DFT results

When a (10-10) film of AuGa (about 10 Å thick, with Pb for the outermost Ga) is calculated with vdW-DF-cx (remark: doubtful), the electronic density of states near the Fermi level (within about 0.2 eV) is 0.371 states/eV per atom. When Ca4YSe5 [I4/mmm] is calculated with HISS, the electronic density of states near the Fermi level (within about 0.2 eV) is 0.143 states/eV per atom. We ran r2SCAN on the (110) face of Cr₃Ru [P4/mmm, #123] (6.0 Å film) (remark: doubtful) and found that its electronic density of states near the Fermi level (within about 0.2 eV) is 0.908 states/eV per atom, its spin polarization around the Fermi energy is 37.81 % and its maximum atom-resolved spin moment is 3.355 Bohr magnetons. When LaPdGeP [P4/nmm] is calculated with rev-vdW-DF2, the electronic density of states near the Fermi level (within about 0.2 eV) is 0.508 states/eV per atom. We ran PBEsol on a (001) slab of ZrIr₂Si (about 10 Å thick (on the ordered crystal's own axes), with Ni for the outermost Ir) and found that its electronic density of states near the Fermi level (within about 0.2 eV) is 0.554 states/eV per atom. When a (100) film of CaMg2Cu4 (about 8 Å thick (on the ordered crystal's own axes), with Au for the outermost Cu) is calculated with HSE06 (remark: doubtful), the electronic density of states near the Fermi level (within about 0.2 eV) is 0.247 states/eV per atom. When the (110) surface of MgLaCuZn [F-43m] (12.2 Å film) is calculated with r2SCAN, the electronic density of states near the Fermi level (within about 0.2 eV) is 0.549 states/eV per atom. When the (110) face of ZrPd₄Zn₅ [P4/mmm, #123] (8.7 Å film) is calculated with HSE12s, the electronic density of states near the Fermi level (within about 0.2 eV) is 0.435 states/eV per atom. We ran LDA on the (11-20) face of Mg₃Hf₂ [R-3m, #166] (6.3 Å film) and found that its electronic density of states near the Fermi level (within about 0.2 eV) is 0.747 states/eV per atom. When a (101) slab of Pd₂AgCu₃ (about 8 Å thick ({310} on the underlying cubic axes), with Li for the outermost Cu) is calculated with HSE06, the electronic density of states near the Fermi level (within about 0.2 eV) is 0.222 states/eV per atom. When the (10-10) face of La₃AuAl₃Si₂ [P-62m, #189] (6.2 Å film) is calculated with mBEEF, the electronic density of states near the Fermi level (within about 0.2 eV) is 0.332 states/eV per atom. We ran v2-sregTM on the (010) face of MgRhSi₂ [Cmcm, #63] (13.4 Å film) and found that its electronic density of states near the Fermi level (within about 0.2 eV) is 0.281 states/eV per atom. We ran HSE06 on the (100) face of BaPtZn₃ [I4mm, #107] (4.4 Å film) (remark: doubtful: the cells may differ in a second way, such as a distortion that only some of them made, so their differences needn't come from the stated change) and found that its electronic density of states near the Fermi level (within about 0.2 eV) is 0.451 states/eV per atom. When the (110) face of Y₂RuNi [P4/mmm, #123] (4.7 Å film) is calculated with LDA (remark: doubtful), the electronic density of states near the Fermi level (within about 0.2 eV) is 0.807 states/eV per atom. We ran r2SCAN+SOC on Y₃RhAl₃Sn₂ [P-62m, #189] and found that its electronic density of states near the Fermi level (within about 0.2 eV) is 0.274 states/eV per atom. We ran PBEsol on a (10-10) slab of La₃RhNi₂Sn₃ (about 13 Å thick (on the ordered crystal's own axes)) and found that its electronic density of states near the Fermi level (within about 0.2 eV) is 0.580 states/eV per atom. We ran WC on the (110) face of Y₄AlSe₂ [Cmcm, #63] (7.6 Å film) and found that its electronic density of states near the Fermi level (within about 0.2 eV) is 0.799 states/eV per atom. We ran r2SCAN on the (010) face of ScHf₂NiCu₂Al₃ [Amm2, #38] (11.1 Å film) and found that its electronic density of states near the Fermi level (within about 0.2 eV) is 0.639 states/eV per atom. We ran HSE06 on the (110) face of Pt₅NiCu₄ [P4/mmm, #123] (5.8 Å film) (remark: doubtful) and found that its electronic density of states near the Fermi level (within about 0.2 eV) is 0.348 states/eV per atom. We ran r2SCAN on the (010) face of Mg₅Rh₆Bi [Cmmm, #65] (19.8 Å film) and found that its electronic density of states near the Fermi level (within about 0.2 eV) is 0.398 states/eV per atom. When the (001) face of PdSbF₆ [Fm-3m, #225] (4.2 Å film) is calculated with MGGAC, the electronic density of states near the Fermi level (within about 0.2 eV) is 0.419 states/eV per atom. We ran LDA on the (001) face of Ca₃MgIn [Cmcm, #63] (10.9 Å film) and found that its electronic density of states near the Fermi level (within about 0.2 eV) is 0.730 states/eV per atom. We ran LDA on the (101) face of bct Sn [I4/mmm, #139] (12.8 Å film) and found that its electronic density of states near the Fermi level (within about 0.2 eV) is 0.622 states/eV per atom. When a (100) slab of Zr₂ZnIn (about 11 Å thick ({110} on the underlying tetragonal axes), with Sn for the outermost In) is calculated with vdW-DF-cx, the electronic density of states near the Fermi level (within about 0.2 eV) is 0.896 states/eV per atom. We ran PBEsol on the (110) surface of Hf2Au3Cu [P4mm] (9.8 Å film) (remark: doubtful) and found that its electronic density of states near the Fermi level (within about 0.2 eV) is 0.354 states/eV per atom. We ran WC on a (10-10) slab of Hf₃RhCo₂Al₃ (about 12 Å thick (on the ordered crystal's own axes), with Nb for the outermost Hf) and found that its electronic density of states near the Fermi level (within about 0.2 eV) is 0.836 states/eV per atom. When Mg₄CuZn [I422, #97] is calculated with r2SCAN (remark: doubtful), the electronic density of states near the Fermi level (within about 0.2 eV) is 0.294 states/eV per atom. When FeHgO [C2/m, #12] is calculated with LDA+U, the electronic density of states near the Fermi level (within about 0.2 eV) is 0.287 states/eV per atom, the spin polarization around the Fermi energy is 9.32 % and the maximum atom-resolved spin moment is 3.344 Bohr magnetons. We ran vdW-DF2 on the (100) face of BaAg₄Sb₂ [P4₂/mnm, #136] (12.7 Å film) and found that its electronic density of states near the Fermi level (within about 0.2 eV) is 0.283 states/eV per atom. We ran HSE12 on the (110) surface of RhCu [I41/amd] (11.7 Å film) and found that its electronic density of states near the Fermi level (within about 0.2 eV) is 0.428 states/eV per atom. We ran r2SCAN on the (11-20) face of IrCo₄Ag₃ [P3m1, #156] (6.7 Å film) and found that its electronic density of states near the Fermi level (within about 0.2 eV) is 0.573 states/eV per atom, its spin polarization around the Fermi energy is -46.29 % and its maximum atom-resolved spin moment is 2.201 Bohr magnetons. When the (10-10) face of CoMoAs₂ [P6₃/mmc, #194] (5.9 Å film) is calculated with r2SCAN, the electronic density of states near the Fermi level (within about 0.2 eV) is 0.737 states/eV per atom.